With r2SCAN with HSE06's shift, we obtain for amorphous Zr81Hf14Si5 oxynitride with 35% N (remark: a learned potential made the glass) a theoretical Tauc gap of 3.39 eV and a refractive index at 633 nm of 2.415.
With r2SCAN with HSE06's shift, we obtain for amorphous Ge9Se70Te21 (remark: a learned potential made the glass; this method failed a lab check: Tauc gap, between like materials) a theoretical Tauc gap of 1.12 eV.